Simulation summary

InP (F-43m) with C on 3.7% of the P sites (7.3×10²⁰ cm⁻³), periodic array of neutral dopants, at the undoped r2SCAN+rVV10 lattice, no spin-orbit coupling by TASK on r2SCAN geometries (remark: not checked against measurements) => energy shift on doping of the lowest component of the split conduction band minimum -0.165 eV, Bloch spectral weight of the lowest-lying level of the split CB edge 84 %, shift with doping of the next-to-lowest level of the split conduction band minimum (CBM) 0.483 eV, spectral weight of the second-lowest sublevel of the split CBM 14 %
appearance of F⁺ from gaseous SiF3 under electron impact (co-products: SiF2 + 2 e⁻) by B2GP-PLYP-D3(BJ)//ωB97X-D3(BJ) (remark: not checked against measurements) => thermochemical reaction threshold ΔE(0 K) 21.88 eV
a-SiO2 (4.1 OH/nm²), reaction O-[C4H12NSi]* + Zr(NMe2)4 → O-Zr(NMe2)3* + [C4H12NSi]NMe2 (Zr(NMe2)4 = tetrakis(dimethylamido)zirconium) at a full inhibitor layer of bis(dimethylamino)dimethylsilane (bound by SiMe2(NMe2)2 + H* → SiC4H12N* + C2H7N; 2.1 per nm²), surface cell area 1.45 nm², p = 10 Pa by transition-state theory on rev-vdW-DF2//r2SCAN+rVV10 (remark: not checked against measurements; an unconfirmed saddle; one patch of a glass that a learned potential made; the slab has a lower form; with estimated vibrations) => lg(r_net / s⁻¹) per site, competing pathways excluded, T = 150 °C -23.9, lg(r_net / s⁻¹) per site, competing pathways excluded, T = 250 °C -20.4, lg(r_net / s⁻¹) per site, competing pathways excluded, T = 350 °C -17.9
SrPtGe3 (strontium platinum germanide) (I4mm), after r2SCAN structural relaxation by HSE06 + Boltzmann transport with a constant relaxation time (remark: the same calculation in r2SCAN missed its lab check on Hall coefficients for a constant mean free path) => weak-field ordinary Hall coefficient at 295 K with the magnetic field along the a axis 2.29 ×10⁻¹⁰ m³/C, RH (ordinary, B → 0, B ∥ c, T = 295 K, negative if electron-like) 5.16 ×10⁻¹⁰ m³/C, 295 K ordinary Hall coeff. (low field, avg. over directions, − for electrons, + for holes) 3.25 ×10⁻¹⁰ m³/C
interstitial H near the interfaces of the Hf0.5Zr0.5O2/SiO2 stack on Si(001), 2.8 Å into the amorphous SiO2 from interface 3, the second interface of SiO2 with Hf0.5Zr0.5O2, bonded to 1 O at charge +1, bonded to 1 Hf at charge -1 by HISS (remark: one site in one model; the same calculation in HSE06 missed its lab check) => thermodynamic charge-state transition energy (+1/-1) from the top of the silicon valence band 0.89 eV
gas-phase ion-pair formation e⁻ + Zr(NH2)(NMe2) → Zr(NMe2)⁺ (rearranged) + NH2⁻ + e⁻ by r2SCAN-D4//ωB97X-D3(BJ) (remark: not checked against measurements; a ground state's spin is unsure) => thermochemical reaction threshold ΔE(0 K) 9.26 eV
bcc Mo(110) / D022 Al3V(112) junction, listed bottom to top, common cell with 11:3 surface unit cells, peak strain 0.7%, successive crystals' close-packed directions rotated 18° by PBEsol (remark: the same calculation in r2SCAN missed its lab check; an idealized interface) => adhesion work of Al3V atop Mo 3.97 J/m²
amorphous In-Ga-Zn oxide (In:Ga:Zn = 5:1:3), O atom (neighbours Ga at 1.80 Å (which has 4 O), In at 2.15 Å (6 O), In at 2.19 Å (6 O)), defect-free, quenched sample 1, 1 eV broadening, energy scale calibrated to ZnO's measured peak by LAK with a full core hole on r2SCAN geometries (remark: such values missed their lab check; a learned potential made the glass) => onset energy of the oxygen K-edge NEXAFS spectrum at the 0.25 Mb level 532.11 eV, O K-edge XAS intensity-weighted average energy (IWAE, 528–548 eV) 538.16 eV, O K-edge NEXAFS peak position (1st of 2) 534.1 eV, O K-edge absorption peak energy (2nd of 2 peaks) 537.3 eV
2H-WSe2 (P6_3/mmc), point defect Ge_{W} by r2SCAN+rVV10 (remark: this charge state isn't settled) => closest germanium–selenium distance, charge state 0 2.45 Å, displacement of Ge from the lattice site in charge state 0 0.65 Å
bare Cu2O(111), Cl atom (in Cl3Hf; bonded to Hf, and to Cu of the surface; one of 2 alike) of the adsorbed product of the step HfCl4 → HfCl3* + Cl*, coverage 0.81 per nm² by r2SCAN+rVV10 (remark: another termination may be more stable; the surface is metastable, as it has a lower form; the product may have lower forms) => d(Cl–Hf) 2.59 Å, adsorbate–substrate bond distance d(Cl–Cu) 2.14 Å, height above the topmost non-hydrogen atom of the adsorbate-free surface 1.5 Å
cyclo-CH2CH2CH2CH2CH2CH2 adsorbed on Ru(10-15) by detailed balance with unit sticking on rev-vdW-DF2 (remark: this method missed its lab check on binding energies) => base-10 logarithm of the desorption rate constant in s⁻¹ at 200 °C 6.9, base-10 logarithm of the desorption rate constant in s⁻¹ at 300 °C 8.4, base-10 logarithm of the desorption rate constant in s⁻¹ at 400 °C 9.4
Langmuir–Hinshelwood reaction of Ta(CH3O)2N* with H* yielding Ta(CH3O)N* and CH3OH* on N-terminated epsilon-TaN(10-11) by rev-vdW-DF2 (remark: this method missed its lab check; the saddle is only one stage's, and another may be higher; DFT didn't follow the whole path) => activation barrier from reactants adsorbed at infinite separation 2.44 eV